{"compound": "HfPtSi", "space_group": "F-43m", "method": "PET-MAD-S 1.6+D3(BJ) (machine-learned potential)", "speed of sound (longitudinal, polycrystalline) [km/s]": 4.720, "aggregate shear-wave velocity VS [km/s]": 2.390, "Debye temperature from elastic constants [K]": 302.3}
{"compound": "Ti6Nb2VZn3", "space_group": "Cmmm, orthorhombic", "system": "(001) in-plane biaxial strain of +1.2%", "method": "PET-OMat-S (machine-learned potential)", "total energy per atom referenced to zero strain [meV atom⁻¹]": 0.969, "direction-averaged in-plane stress σip (positive for tension) [GPa]": 0.784}
{"compound": "Y4Sb3As", "space_group": "Pm-3m, cubic", "method": "PET-OMAD-S (machine-learned potential)", "aggregate shear-wave velocity VS [km/s]": 2.473, "Debye temperature from elastic constants [K]": 270.9}
{"compound": "Ge2W", "space_group": "I4/mmm", "method": "DFT (r2SCAN)", "volume per atom [Å³ per atom]": 15.1}
{"compound": "MgY2O4", "space_group": "Cmcm, orthorhombic", "method": "DFT (PBEsol)", "remark": "without LO-TO splitting", "ω_max(Γ) [cm⁻¹]": 578}
{"compound": "Sc4Au3Tl", "space_group": "R-3m, rhombohedral", "system": "under an applied pressure of 3 GPa", "method": "MACE-MPA-0 (machine-learned potential)", "remark": "without LO-TO splitting", "ω_max(Γ) [cm⁻¹]": 188}
{"compound": "NaIr2", "space_group": "Fd-3m, cubic", "method": "r2SCAN+SOC", "heat of formation [eV atom⁻¹]": 0.20}
{"compound": "Pb2CdS3", "space_group": "Immm, orthorhombic", "method": "MACE-MPA-0 (machine-learned potential)", "remark": "without LO-TO splitting", "ω_max(Γ) [cm⁻¹]": 217}